Calculated properties

| crystal | system | method | remark | stacking energy relative to AbbA BaC [meV per unit cell] | interlayer spacing d (between the facing atomic planes) [Å] | electrostatic potential offset between vacuum plateaus (top minus bottom) [mV] |
|---|---|---|---|---|---|---|
| antiparallel bilayer of CdBr2 on InSe with its upper layer shifted 5/12 of the cell's long diagonal from AbbA AcB stacking | sites lettered from the bottom, anions in capitals, strained to a common lattice, AbbA BaC is at 1/3 | r²SCAN+rVV10 | not checked against measurements | 8.99 | 3.259 | 61.0 |
| monolayer SnS2 on monolayer GaS in antiparallel AbbA AcB stacking | atomic planes listed from the bottom, A/B/C for anions, layers strained to share one in-plane unit cell | r²SCAN+rVV10 | not checked against measurements | 67.22 | 3.789 | -12.1 |